Calculated properties

Al$_{8}$SbAs$_{7}$ (F-43m), Ti interstitial, chemically ordered alloy, growth conditions giving the lowest formation energy, Δμ(Ti) = -1.11 eV with respect to elemental Ti / r2SCAN with HSE06 band edges (remark: a lower state may be missing; an unsure finite-size correction; not checked against measurements) / E$_{form}$ at the VBM (q = +4): 1.19 eV / E$_{form}$ at the VBM (q = +3): 1.05 eV
zinc-blende BN, missing N atom next to the H interstitial, charge +1, spin 1/2, about C3v symmetry, nucleus: H with 1 B at 1.22 Å, part of the defect and with the most spin / hybrid DFT (HSE06) / weakest principal component of the ¹H hyperfine interaction: 101 MHz / ¹H hyperfine parameter A$_{2}$ (principal values ordered by magnitude): 101 MHz / largest-magnitude principal value of the ¹H hyperfine tensor: 187 MHz
m-ZrO$_{2}$, F substitutional on O next to an Y substitutional on Zr, net charge 0, at the O lattice position having 3 Zr atoms 2.05 to 2.16 Å away / DFT (r2SCAN) (remark: such values missed their lab check, which had only other elements) / Zr 3d E$_{B}$(defective) − E$_{B}$(pristine) in the initial-state picture for an atom 2.8 Å from the defect centre: 0.18 eV / Zr 3d E$_{B}$(defective) − E$_{B}$(pristine) in the initial-state picture for an atom 3.1 Å from the defect centre: 0.21 eV
H diffusion along the Σ13 (510)[001] symmetric tilt grain boundary in bcc Mo / RPBE (remark: the same calculation in r2SCAN missed its lab check) / solute segregation energy from the preferred site in bulk molybdenum (negative for binding): -0.94 eV